Simulation summary

Calculations on the neutral Scᵢ defect in tetragonal Sc₄SbTe₃ (space group I4/mmm) (32-atom supercell) with DFT (PBEsol) yield a largest displacement magnitude among host-lattice atoms of 0.523 angstrom. Calculations on a neutral H interstitial in HfZrMoZn (space group F-43m) (32-atom cell) with r2SCAN meta-GGA yield a largest displacement magnitude among host-lattice atoms of 0.244 angstrom. With r2SCAN meta-GGA, we obtain for the neutral Bᵢ defect in orthorhombic IrPdGe₂ (space group Pmn2₁) (32-atom supercell) a largest displacement magnitude among host-lattice atoms of 0.344 angstrom. Calculations on a neutral O interstitial in MgPbSn4Se6 (space group P2/m) (24-atom cell) with r2SCAN meta-GGA yield a largest displacement magnitude among host-lattice atoms of 0.440 angstrom. With r2SCAN meta-GGA, we obtain for the neutral S_Ag defect in orthorhombic RbAgZnS₂ (space group Cmme) (40-atom supercell) a largest displacement magnitude among host-lattice atoms of 0.255 angstrom. With r2SCAN meta-GGA, we obtain for the neutral Hᵢ defect in trigonal MgCdZn₄S₆ (space group P3m1) (36-atom supercell) a largest displacement magnitude among host-lattice atoms of 0.519 angstrom. Calculations on the neutral Fᵢ defect in tetragonal Cs₃NbO₈ (space group I-42m) (24-atom supercell) with r2SCAN meta-GGA yield a largest displacement magnitude among host-lattice atoms of 1.909 angstrom. With r2SCAN meta-GGA, we obtain for a neutral He interstitial in Cs3NaMo2O8 (space group P-3m1) (28-atom cell) a largest displacement magnitude among host-lattice atoms of 0.559 angstrom. Calculations on the neutral V_Y defect (next to 8 Mg and 6 Y) in tetragonal Mg₂Y₃Sc (space group P4/mmm) (54-atom supercell) with r2SCAN meta-GGA yield a largest displacement magnitude among host-lattice atoms of 0.279 angstrom. With r2SCAN meta-GGA, we obtain for a neutral H interstitial in YRu2Zn2C (space group P4/mmm) (24-atom cell) a largest displacement magnitude among host-lattice atoms of 0.070 angstrom. Calculations on the neutral Geᵢ defect in triclinic SnGe₁₃ (space group P1) (28-atom supercell) with r2SCAN meta-GGA yield a largest displacement magnitude among host-lattice atoms of 0.193 angstrom. Calculations on the neutral Sr_Te defect in orthorhombic SrGa₂Se₂Te₂ (space group Cccm) (28-atom supercell) with DFT (PBEsol) yield a largest displacement magnitude among host-lattice atoms of 1.142 angstrom. Calculations on a neutral H interstitial in PdZn2F6 (space group P-31m) (27-atom cell) with r2SCAN meta-GGA yield a largest displacement magnitude among host-lattice atoms of 0.444 angstrom. With r2SCAN meta-GGA, we obtain for the neutral Cuᵢ defect in monoclinic K₂Y₄Cu₄Se₉ (space group C2/m) (38-atom supercell) a largest displacement magnitude among host-lattice atoms of 0.176 angstrom. With r2SCAN meta-GGA, we obtain for a neutral Hg interstitial in MgCdHgTe3 (space group P-4m2) (24-atom cell) a largest displacement magnitude among host-lattice atoms of 1.929 angstrom. Calculations on the neutral Hᵢ defect in monoclinic ordered Rb₀.₅K₀.₅IO₃ (space group Pm) (30-atom supercell) with HSE06 hybrid DFT yield a largest displacement magnitude among host-lattice atoms of 0.508 angstrom.